{"formula": "4H-silicon carbide", "case": "substitutional boron on the carbon site adjacent to fluorine in an interstitial position, global-minimum configuration found for each charge state", "xc": "HSE06", "remark": "a charge isn't stable at this strain; not checked against measurements", "transition level above the valence band top at +2% biaxial strain in the (001) plane (+2/+1) [eV]": 0.794}
{"formula": "ferroelectric orthorhombic hafnia", "case": "substitutional nitrogen on the oxygen site adjacent to substitutional silicon on the hafnium site, global-minimum configuration found for each charge state", "xc": "HSE06", "remark": "a charge isn't stable at this strain; not checked against measurements", "transition level above the valence band top at +2% biaxial strain in the (001) plane (+3/+1) [eV]": 2.249}